Calculated properties

At the PBEsol on r2SCAN geometries level, interstitial Ge in amorphous AlN (EF − E_VBM = Eg/2) (remark: not checked against measurements; a learned potential made the glass; no lower charge was tried) shows a most stable charge state of 0.00 e.

At the LAK on r2SCAN geometries level, an H atom (of a hydroxyl; nearest O at 0.972 and 2.32 Å; its O has In at 2.21 Å (which has 6 O), In at 2.23 Å (6 O), In at 2.29 Å (6 O)) at interstitial H (charge +1; as a hydroxyl; nearest metals In at 2.6 Å, In at 2.6 Å, In at 2.6 Å, Ga at 2.7 Å and In at 2.8 Å) in amorphous 3:1:1 indium-gallium-zinc oxide (remark: such values missed their lab check, which had only other elements; a learned potential made the glass; includes a lasting rearrangement of the glass) shows a ²H C_Q of 0.281 MHz and an EFG asymmetry parameter η of 0.04.

At the ωB97M-V//ωB97X-D3(BJ) level, the gas-phase dissociation CoFCl(tmeda)⁻ (in loosely held pieces) → CoF(tmeda) + Cl⁻ (tmeda: tetramethylethylenediamine) (remark: not checked against measurements) shows a dissociation energy D_0 of 1.28 eV.

According to binary-encounter-Bethe (BEB) theory on G0W0 levels//ωB97X-D3(BJ), gaseous TeH(NHtBu) (name: (tert-butylamido)hydridotellurium) (remark: not checked against measurements) has an electron energy at the peak of the ionisation cross section of 66 eV.

According to r2SCAN+rVV10, a vacuum-separated ZrO2 (001) slab containing 6 cation planes and constructed from the non-centrosymmetric orthorhombic structure (space group Pca2_1) (1 HCl added per 27 Å² cell on each of the two surfaces, polar c axis, (+) and (−) faces those of the as-cut slab) (remark: not checked against measurements; the film left that phase as it relaxed, and what it became depends on the search) has a percentage change from bulk in the separation of cation layers 1 and 2 (labelled from the positively polarised face) of 3.3 %, a percentage change from bulk in the separation of cation layers 2 and 3 (labelled from the positively polarised face) of 2.7 %, a percentage change from bulk in the separation of cation layers 4 and 5 (labelled from the positively polarised face) of 2.4 % and a percentage change from bulk in the separation of cation layers 5 and 6 (labelled from the positively polarised face) of 1.1 %.

According to r2SCAN meta-GGA, model 4 of a normal C-C bond with 2 extra H atoms near the SiO2/polar 4H-SiC interface (4H-SiC(0001) Si-face/SiO2, interface no. 1, 1.1 Å on the semiconductor side) (remark: one site in one model; one charge is only metastable; the same calculation in HSE06 missed its lab check) has a thermodynamic charge-state transition energy (+1/0) measured from the valence band top of 4H-SiC of -0.45 eV and a thermodynamic charge-state transition energy (0/-1) measured from the valence band top of 4H-SiC of 3.94 eV.

According to HSE06-D3//r2SCAN+rVV10, CoCp2 adsorbed on hydroxylated β-Ga2O3(010), with 5.8 terminal OH and 5.8 bridging OH per nm² (molecularly adsorbed at 0.73 per nm²) (remark: not checked against measurements) has an energy of adsorption, negative when adsorption is favorable of -0.88 eV.

According to HSE06 hybrid DFT, Pt_Ge in α-germanium selenide (remark: spin-orbit coupling matters here, and is left out; less sure for a partly filled d or f shell) has a trap level Et − Ev (0/2−) of 0.87 eV and a trap depth Ec − Et (0/2−) of 0.50 eV.